Simulation summary

RPBE//rev-vdW-DF2 gives HfH(NH)F* → HfH(NH)* + F* on Hf/N-terminated HfN(100) (remark: this method puts whole depositions too far uphill) a surface reaction energy ΔE, each adsorbate in its own cell of 0.53 eV.
RPBE//r²SCAN+rVV10 predicts that the etch step (*Ge)3GeH + Cl2(g) → (*Ge)2GeHCl + *GeCl (Cl2 breaking the Ge-Ge back bond) on (111)-oriented germanium in which every top surface atom carries one H atom (1.25 nm² cell) (remark: not checked against measurements; a ligand bridges two atoms, which the equation doesn't show; other bonds change too) has an E(product) − E(separated reactants) of -0.28 eV.
RPBE//rev-vdW-DF2 gives the reaction Al(CH3CH(CH2)CH3)2(Me-amd)* → Al(CH3CH(CH2)CH3)(Me-amd)* + CH3CH(CH2)CH3* on Al/Cu-terminated η2-CuAl(001) (axes b < c < a) (Me-amd: N,N'-dimethylacetamidinate) (remark: this method puts whole depositions too far uphill) a surface reaction energy ΔE, each adsorbate in its own cell of -1.02 eV.
r²SCAN+rVV10 predicts that the reaction Al-O + HCl → Al-Cl + H-O of one molecule with one Al-O bond in amorphous Zr₂Al₂O₇ network (at one 1.74 Å bond picked for a low transition state, with the attacked Al bonded to 4 O, and the leaving O to 2 Al and 1 Zr at angles of 115° and 129° to the bond) (remark: this method missed its lab check on reaction energies; a learned potential made the glass; other bonds change too; the search is unsure in glasses with a metal; the molecule splits at another bond first; the attacked bond doesn't fully break) has a reaction energy relative to the gas-phase molecule and the pristine glass (negative = exothermic) of -0.05 eV.